Simulation summary

DFT-PBEsol run on tetragonal ZnZr2 (#139), r2SCAN structure (remark: the lattice has imaginary phonons at 295 K in one or more functionals) finished: ballistic conductance per unit area across the (001) plane = 0.600 ×10¹⁵ S/m², ballistic conductance per unit area across the (100) plane = 0.796 ×10¹⁵ S/m², ballistic conductance per unit area across the (110) plane = 0.768 ×10¹⁵ S/m², ballistic conductance per unit area across the (101) plane = 0.793 ×10¹⁵ S/m², ballistic conductance per unit area across the (111) plane = 0.765 ×10¹⁵ S/m²
r²SCAN + SOC run on CrB-type NiHf, r2SCAN structure, axes a < c < b finished: ballistic conductance per unit area across the (111) plane = 0.557 ×10¹⁵ S/m²
LAK run on pyrite-type silicon diphosphide, r2SCAN structure finished: ballistic conductance per unit area across the (001) plane = 0.103 ×10¹⁵ S/m², ballistic conductance per unit area across the (110) plane = 0.108 ×10¹⁵ S/m², ballistic conductance per unit area across the (111) plane = 0.109 ×10¹⁵ S/m²
DFT-r2SCAN run on CaZnSn (P63/mmc), r2SCAN structure finished: ballistic conductance per unit area across the (0001) plane = 0.0324 ×10¹⁵ S/m², ballistic conductance per unit area across the (10-10) plane = 0.0705 ×10¹⁵ S/m², ballistic conductance per unit area across the (11-20) plane = 0.0722 ×10¹⁵ S/m², ballistic conductance per unit area across the (10-11) plane = 0.0660 ×10¹⁵ S/m²
DFT-PBEsol run on C49 HfSi2 (Cmcm), r2SCAN structure, axes c < a < b finished: ballistic conductance per unit area across the (001) plane = 0.419 ×10¹⁵ S/m², ballistic conductance per unit area across the (100) plane = 0.370 ×10¹⁵ S/m², ballistic conductance per unit area across the (010) plane = 0.236 ×10¹⁵ S/m², ballistic conductance per unit area across the (110) plane = 0.365 ×10¹⁵ S/m², ballistic conductance per unit area across the (101) plane = 0.389 ×10¹⁵ S/m², ballistic conductance per unit area across the (011) plane = 0.412 ×10¹⁵ S/m²
DFT-HSE06 run on CrSi2-type niobium digermanide, r2SCAN structure finished: ballistic conductance per unit area across the (0001) plane = 0.401 ×10¹⁵ S/m², ballistic conductance per unit area across the (10-10) plane = 0.400 ×10¹⁵ S/m², ballistic conductance per unit area across the (11-20) plane = 0.413 ×10¹⁵ S/m², ballistic conductance per unit area across the (10-11) plane = 0.425 ×10¹⁵ S/m²
DFT-PBEsol run on tetragonal Pt5SiSb (#123), r2SCAN structure finished: ballistic conductance per unit area across the (001) plane = 0.513 ×10¹⁵ S/m², ballistic conductance per unit area across the (100) plane = 0.363 ×10¹⁵ S/m², ballistic conductance per unit area across the (110) plane = 0.392 ×10¹⁵ S/m², ballistic conductance per unit area across the (101) plane = 0.436 ×10¹⁵ S/m², ballistic conductance per unit area across the (111) plane = 0.423 ×10¹⁵ S/m²
r²SCAN + SOC run on D023 zirconium trialuminide (#139), r2SCAN structure finished: ballistic conductance per unit area across the (001) plane = 0.292 ×10¹⁵ S/m², ballistic conductance per unit area across the (100) plane = 0.432 ×10¹⁵ S/m², ballistic conductance per unit area across the (110) plane = 0.430 ×10¹⁵ S/m², ballistic conductance per unit area across the (101) plane = 0.429 ×10¹⁵ S/m², ballistic conductance per unit area across the (111) plane = 0.427 ×10¹⁵ S/m²
LAK run on NiSi2 (Fm-3m), r2SCAN structure finished: ballistic conductance per unit area across the (001) plane = 0.492 ×10¹⁵ S/m², ballistic conductance per unit area across the (110) plane = 0.521 ×10¹⁵ S/m², ballistic conductance per unit area across the (111) plane = 0.550 ×10¹⁵ S/m²
DFT-HSE06 run on cubic Laves phase Ir2La, r2SCAN structure finished: ballistic conductance per unit area across the (001) plane = 0.258 ×10¹⁵ S/m², ballistic conductance per unit area across the (110) plane = 0.237 ×10¹⁵ S/m², ballistic conductance per unit area across the (111) plane = 0.236 ×10¹⁵ S/m²
r²SCAN + SOC run on B19 MoIr (Pmma) (remark: not checked against measurements) finished: ballistic conductance per unit area across the (111) plane = 1.07 ×10¹⁵ S/m², orientation-averaged ballistic conductance per unit area = 1.02 ×10¹⁵ S/m²
DFT-PBEsol run on Zr5Rh2In4 (Pbam), r2SCAN structure, axes c < a < b finished: ballistic conductance per unit area across the (111) plane = 0.333 ×10¹⁵ S/m²
DFT-r2SCAN run on cubic In2Pt (#225) (remark: not checked against measurements) finished: ballistic conductance per unit area across the (001) plane = 0.799 ×10¹⁵ S/m², ballistic conductance per unit area across the (110) plane = 0.765 ×10¹⁵ S/m², ballistic conductance per unit area across the (111) plane = 0.804 ×10¹⁵ S/m², orientation-averaged ballistic conductance per unit area = 0.789 ×10¹⁵ S/m²
TASK run on C40 vanadium disilicide (remark: not checked against measurements) finished: ballistic conductance per unit area across the (0001) plane = 0.384 ×10¹⁵ S/m², ballistic conductance per unit area across the (10-10) plane = 0.384 ×10¹⁵ S/m², ballistic conductance per unit area across the (11-20) plane = 0.388 ×10¹⁵ S/m², ballistic conductance per unit area across the (10-11) plane = 0.417 ×10¹⁵ S/m², orientation-averaged ballistic conductance per unit area = 0.407 ×10¹⁵ S/m²
DFT-r2SCAN run on orthorhombic Nb5B6 (#65), r2SCAN structure, axes a < c < b finished: ballistic conductance per unit area across the (001) plane = 0.567 ×10¹⁵ S/m², ballistic conductance per unit area across the (100) plane = 0.626 ×10¹⁵ S/m², ballistic conductance per unit area across the (010) plane = 0.581 ×10¹⁵ S/m², ballistic conductance per unit area across the (110) plane = 0.627 ×10¹⁵ S/m², ballistic conductance per unit area across the (101) plane = 0.584 ×10¹⁵ S/m², ballistic conductance per unit area across the (011) plane = 0.567 ×10¹⁵ S/m²
DFT-HSE06 run on Ti3AlN (Pm-3m), r2SCAN structure (remark: the lattice has imaginary phonons at 295 K in one or more functionals) finished: ballistic conductance per unit area across the (001) plane = 0.356 ×10¹⁵ S/m², ballistic conductance per unit area across the (110) plane = 0.346 ×10¹⁵ S/m², ballistic conductance per unit area across the (111) plane = 0.352 ×10¹⁵ S/m²
r²SCAN + SOC run on hexagonal PbCaLi (#187), r2SCAN structure finished: ballistic conductance per unit area across the (0001) plane = 0.153 ×10¹⁵ S/m², ballistic conductance per unit area across the (10-10) plane = 0.192 ×10¹⁵ S/m², ballistic conductance per unit area across the (11-20) plane = 0.199 ×10¹⁵ S/m², ballistic conductance per unit area across the (10-11) plane = 0.188 ×10¹⁵ S/m²
r²SCAN + SOC run on tetragonal Hg2Mg (#139), r2SCAN structure finished: ballistic conductance per unit area across the (001) plane = 0.431 ×10¹⁵ S/m², ballistic conductance per unit area across the (100) plane = 0.557 ×10¹⁵ S/m², ballistic conductance per unit area across the (110) plane = 0.574 ×10¹⁵ S/m², ballistic conductance per unit area across the (101) plane = 0.550 ×10¹⁵ S/m², ballistic conductance per unit area across the (111) plane = 0.573 ×10¹⁵ S/m²
DFT-HSE06 run on orthorhombic SnPtCa (#62), r2SCAN structure, axes b < a < c finished: ballistic conductance per unit area across the (111) plane = 0.381 ×10¹⁵ S/m²
DFT-PBEsol run on L12 Ir3Zr (#221), r2SCAN structure finished: ballistic conductance per unit area across the (001) plane = 0.958 ×10¹⁵ S/m², ballistic conductance per unit area across the (110) plane = 0.931 ×10¹⁵ S/m², ballistic conductance per unit area across the (111) plane = 0.939 ×10¹⁵ S/m²
DFT-r2SCAN run on rhombohedral Be17Ta2 (#166), r2SCAN structure finished: ballistic conductance per unit area across the (0001) plane = 0.508 ×10¹⁵ S/m², ballistic conductance per unit area across the (10-10) plane = 0.472 ×10¹⁵ S/m², ballistic conductance per unit area across the (11-20) plane = 0.468 ×10¹⁵ S/m², ballistic conductance per unit area across the (10-11) plane = 0.485 ×10¹⁵ S/m²
DFT-r2SCAN run on Y3AlC (Pm-3m), r2SCAN structure (remark: its Fermi surface is small, so slight doping could change this greatly) finished: ballistic conductance per unit area across the (001) plane = 0.0361 ×10¹⁵ S/m², ballistic conductance per unit area across the (110) plane = 0.0332 ×10¹⁵ S/m², ballistic conductance per unit area across the (111) plane = 0.0335 ×10¹⁵ S/m²
LAK run on rock-salt lanthanum monotelluride (#225), r2SCAN structure (remark: without dispersion, so weakly bound layers or chains may lie too far apart) finished: ballistic conductance per unit area across the (001) plane = 0.503 ×10¹⁵ S/m², ballistic conductance per unit area across the (110) plane = 0.542 ×10¹⁵ S/m², ballistic conductance per unit area across the (111) plane = 0.557 ×10¹⁵ S/m²
r²SCAN + SOC run on CaBe2Ge2-type Pt2LaGe2, r2SCAN structure finished: ballistic conductance per unit area across the (001) plane = 0.205 ×10¹⁵ S/m², ballistic conductance per unit area across the (100) plane = 0.603 ×10¹⁵ S/m², ballistic conductance per unit area across the (110) plane = 0.615 ×10¹⁵ S/m², ballistic conductance per unit area across the (101) plane = 0.560 ×10¹⁵ S/m², ballistic conductance per unit area across the (111) plane = 0.590 ×10¹⁵ S/m²